Calculated properties

Compound; Functional; Remark; Result
amorphous Al74Y15Ti11 oxide; r²SCAN+rVV10; a learned potential made the glass; "vibrational specific heat (harmonic, T = 100 K) 0.211 J/g·K; vibrational specific heat (harmonic, T = 150 K) 0.361 J/g·K; vibrational specific heat (harmonic, T = 200 K) 0.491 J/g·K; vibrational specific heat (harmonic, T = 250 K) 0.595 J/g·K; vibrational specific heat (harmonic, T = 300 K) 0.676 J/g·K; vibrational specific heat (harmonic, T = 400 K) 0.786 J/g·K"
amorphous 58.1CaO·27.1Al2O3·7.9SiO2·6.9MgO; r²SCAN+rVV10; a learned potential made the glass; "vibrational specific heat (harmonic, T = 500 K) 0.922 J/g·K; vibrational specific heat (harmonic, T = 600 K) 0.960 J/g·K"
a-Ga15Sb13Te72 (at.%); r²SCAN+rVV10; a learned potential made the glass; "vibrational specific heat (harmonic, T = 500 K) 0.209 J/g·K; vibrational specific heat (harmonic, T = 600 K) 0.210 J/g·K"
Co83Cr5B12 metallic glass (at.%); DFT (r2SCAN); "a learned potential made the glass; some cells are partly ordered"; "vibrational specific heat (harmonic, T = 100 K) 0.231 J/g·K; vibrational specific heat (harmonic, T = 150 K) 0.320 J/g·K; vibrational specific heat (harmonic, T = 200 K) 0.371 J/g·K; vibrational specific heat (harmonic, T = 250 K) 0.401 J/g·K; vibrational specific heat (harmonic, T = 300 K) 0.419 J/g·K; vibrational specific heat (harmonic, T = 400 K) 0.441 J/g·K"
amorphous Ge50Se31Te19; r²SCAN+rVV10; a learned potential made the glass; "vibrational specific heat (harmonic, T = 500 K) 0.289 J/g·K; vibrational specific heat (harmonic, T = 600 K) 0.290 J/g·K"
a-Ge11Sb31Se25S33 (at.%); r²SCAN+rVV10; a learned potential made the glass; "vibrational specific heat (harmonic, T = 500 K) 0.320 J/g·K; vibrational specific heat (harmonic, T = 600 K) 0.322 J/g·K"
silicon aluminum magnesium boron oxynitride glass (Si0.61Al0.15Mg0.13B0.11O0.781N0.639); r²SCAN+rVV10; a learned potential made the glass; "vibrational specific heat (harmonic, T = 100 K) 0.222 J/g·K; vibrational specific heat (harmonic, T = 150 K) 0.384 J/g·K; vibrational specific heat (harmonic, T = 200 K) 0.528 J/g·K; vibrational specific heat (harmonic, T = 250 K) 0.650 J/g·K; vibrational specific heat (harmonic, T = 300 K) 0.752 J/g·K; vibrational specific heat (harmonic, T = 400 K) 0.905 J/g·K"
a-C75H15Si10 (mass density 2.399 g cm⁻³); r²SCAN+rVV10; a learned potential made the glass; "vibrational specific heat (harmonic, T = 100 K) 0.147 J/g·K; vibrational specific heat (harmonic, T = 150 K) 0.302 J/g·K; vibrational specific heat (harmonic, T = 200 K) 0.468 J/g·K; vibrational specific heat (harmonic, T = 250 K) 0.633 J/g·K; vibrational specific heat (harmonic, T = 300 K) 0.789 J/g·K; vibrational specific heat (harmonic, T = 400 K) 1.06 J/g·K"